formula & space group & case & theory & remark & result & measured \\
\hline
NbRu3B & Pm-3m & - & SevenNet-l3i5 (machine-learned potential) & - & isotropic aggregate V$_P$ 6.056 km s⁻¹; transverse acoustic velocity v$_T$ in polycrystalline form 2.547 km s⁻¹; Debye temperature derived from elastic moduli 360.4 K & - \\
HfNbN$_2$ & Pmma & - & HSE06 & - & near-Fermi-level density of states (DOS, window half-width ≈ 0.2 eV) 0.301 states/eV per atom & - \\
LiMgCuSn & F-43m & on the lattice of LiMgPtSn & revTPSS & - & near-Fermi-level density of states (DOS, window half-width ≈ 0.2 eV) 0.180 states/eV per atom; mean carrier speed at the Fermi energy 8.213 10⁵ m/s & - \\
W$_2$Mo$_4$C$_5$Si & P3m1 & - & PET-OMat-S (machine-learned potential) & - & elastic modulus C$_{44}$ 201.7 GPa; polycrystalline Poisson's ratio ν (Hill average) 0.245; isotropic aggregate V$_P$ 7.425 km s⁻¹; transverse acoustic velocity v$_T$ in polycrystalline form 4.315 km s⁻¹; Debye temperature derived from elastic moduli 637.8 K & - \\
Rb$_2$SBr$_4$I$_2$ & C2/m & - & BEEF-vdW & doubtful & harmonic average of the effective mass of holes over crystal directions 1.075 m_0 & - \\
ZrWGe & P-62m & - & PET-OMAD-S (machine-learned potential) & - & cell volume per atom 17.0 Å³ per atom & - \\
Zr$_4$AsO$_2$S & P-6m2 & - & PBEsol & - & lowest ω$_{opt}$(Γ) (< 0 if imaginary) 104.5 1/cm & - \\
V$_6$WSi & Pm-3 & - & HSE06 & - & lowest ω$_{opt}$(Γ) (< 0 if imaginary) 117.7 1/cm & - \\
K$_2$LiScI$_2$Br$_4$ & I4/m & - & PBEsol & - & heat of formation -1.73 eV/atom & - \\
TaMo & Fd-3m & - & LDA & - & heat of formation -0.10 eV/atom & - \\
K$_2$CaIBr$_3$ & Cm & +2% uniaxial strain along [010] & PBEsol & - & energy difference ΔE with respect to the unstrained lattice 1.182 meV per atom; longitudinal stress in uniaxial tension (+) or compression (−) 0.555 GPa & - \\
MnSe$_2$ & P-3m1 & on the lattice of MnS2 & r2SCAN+rVV10 & - & net magnetization 1.01 μB/atom & MnSe2 (P-3m1): saturation moment per atom 1.3 μB (monolayer, film, approximate, MBE-grown on GaSe-seeded GaAs) \\
ordered Rb$_{0.5}$K$_{0.5}$NbO$_3$ & R3m & - & r2SCAN+D3(BJ)-ATM & - & theoretical smallest direct gap 2.836 eV & - \\
Sn$_2$CN$_4$ & Aea2 & -1.2% uniaxial strain along [001] & PBEsol & - & lowest ω$_{opt}$(Γ) (< 0 if imaginary) 38.32 1/cm; mean electronic dielectric constant ε$_∞$ 4.478; directionally averaged long-wavelength refractive index 2.116 & - \\
B4P3N & Imm2 & +2% biaxial strain in the (010) plane & GFN1-xTB (tight binding) & without LO-TO splitting & top zone-centre optical mode 969 1/cm & - \\
NbCr2C2 & R-3m & +0.75% uniaxial strain along [1-100] & HISS & doubtful: the cell isn't fully relaxed & cell volume per atom 10.1 Å³ per atom & - \\